Within r²SCAN, C_O in rutile SnO₂ in P4₂/mnm (charge -1, C2v symmetry) is found to have an average distance between the defect C atom and 3 neighboring Sn atoms of 2.072 Å and a total magnetic moment (spin contribution) of 1 μ_B.